First-principles data

| Compound | Space group | Method | Remark | Magnetic moment [μB/atom] |
|---|---|---|---|---|
| ordered Rb0.5Na0.5Hg2 | P6/mmm | r2SCAN+rVV10 | - | 0.00 |
| ErFeIr | Imma | r²SCAN | 4f moments left out | 0.90 |
| SnAu5 | R32 | r2SCAN+rVV10 | - | 0.00 |
| Pt8Sr2As | Amm2 | r²SCAN | - | 0.00 |
| AlGaCu2Se2S2 | C2 | r²SCAN | - | 0.00 |
| Ga4SiO8 | C2/m | HSE | - | 0.00 |
| Sc4N2S3 | C2/m | r²SCAN | - | 0.00 |
| Pb3BaO4 | P-62c | r²SCAN | - | 0.00 |